KAgVF6 (F-43m, no. 216) by HSE06 → calculated band gap Eg 0.79 eV
CsNaNb2O6 (P4/mmm, no. 123) by GGA-PBEsol → lowest zone-center optical phonon frequency (negative if imaginary) -256.3 cm^-1, direction-averaged optical dielectric constant 6.992, orientationally averaged refractive index in the long-wavelength limit 2.644
CuZnO2 (P3m1, no. 156) by r²SCAN → formation enthalpy -1.04 eV atom⁻¹
fluorite PrO2 (Fm-3m, no. 225), at p = 12 GPa by r²SCAN → N(E) within ~0.2 eV of EF 1.510 states/eV per atom, mean Fermi velocity ⟨vF⟩ 0.915 10⁵ m/s, spin polarisation of the electronic states near the Fermi level 100 %, largest single-site spin moment (m_max) 1.194 μ_B; vs experiment: PrO2 (Fm-3m) at ambient pressure: ordered moment 0.6 μB (for Pr, low temperature, approximate value)